Calculated properties

Within GGA-PBEsol, BaBiAsO6 (P312) is found to have a mean electron effective mass of 0.47 electron masses.

CdHg2S3 (Cc) was studied in PET-OMat-S (machine-learned potential), where its volume equals 26.7 Å³ per atom.

MnFe2Ga3 (Cmmm) was studied in MACE-MPA-0 (machine-learned potential), where its shear modulus (Hill average) equals 51.37 GPa, its Young's modulus (Hill average) equals 136.4 GPa, its Poisson's ratio (Hill average) equals 0.328, its longitudinal speed of sound in a polycrystal equals 5.054 km/s, its transverse speed of sound in a polycrystal equals 2.559 km/s and its elastic Debye temperature equals 360.9 K.

WCu2Ag (P4/mmm) was studied in optB88-vdW, where its calculated band gap equals 0.00 eV.

Within r2SCAN meta-GGA, Ca2NiPtGa (Imm2) (P = 6 GPa) is found to have a lowest optical phonon at the zone centre (negative if imaginary) of 106.2 cm⁻¹.

Y2ScAg3 (P4/mmm) was studied in PET-OMAD-S (machine-learned potential), where its elastic constant C44 equals 38.04 GPa, its Poisson's ratio (Hill average) equals 0.328, its longitudinal speed of sound in a polycrystal equals 3.990 km/s, its transverse speed of sound in a polycrystal equals 2.017 km/s and its elastic Debye temperature equals 241.3 K.

Within r2SCAN meta-GGA, EuAs2O4I (P4/mmm) is found to have a net magnetic moment of 0.77 μB per atom.

Within GGA-PBEsol, ZnCdC2N4 (R-3m) (m/n superlattice, m = 1, n = 1) (remark: doubtful) is found to have a hole mass (harmonic mean over directions) of 0.674 m_e.

Within B3PW91, YAlO3 (R-3c) (biaxially strained by +2.4% in the (0001) plane) is found to have a calculated smallest direct gap of 6.748 eV.

Within HSE06 hybrid DFT, AlVO4 (F-43m) (+2% biaxial strain in the (001) plane, other dimensions held) is found to have a mean distance to the nearest neighbour of 1.714 Å, a shortest distance from V to its first shell of neighbours of 1.701 Å and a longest distance from V to its first shell of neighbours of 1.701 Å.

Within GGA-PBEsol, InGa2Sb3 (C222_1) is found to have a formation energy of -0.10 eV per atom.

ZrZn5 (Cmmm) was studied in HSE06 hybrid DFT, where its density of states within about 0.2 eV of the Fermi level equals 0.301 states/eV per atom, its shear modulus (Hill average) equals 51.41 GPa, its Young's modulus (Hill average) equals 129.5 GPa, its Poisson's ratio (Hill average) equals 0.260, its longitudinal speed of sound in a polycrystal equals 4.706 km/s and its transverse speed of sound in a polycrystal equals 2.680 km/s.

Within GGA-PBEsol, NaCuZnSnSe4 (I-4) is found to have a lowest optical phonon at the zone centre (negative if imaginary) of 42.96 cm⁻¹.

AgAlSe2 (P3m1) ([1-100] axis strained uniaxially by +0.75%) was studied in GGA-PBEsol (remark: without LO-TO splitting), where its highest zone-center phonon frequency equals 359 cm⁻¹.

SrCaAu2As2 (Imm2) was studied in GGA-PBEsol, where its volume equals 22.9 Å³ per atom.

LiTlZrF6 (P312) (biaxially strained by -3% in the (0001) plane) was studied in BEEF-vdW, where its energy relative to the unstrained cell equals 6.387 meV/atom and its mean in-plane stress, positive in tension equals -1.661 GPa.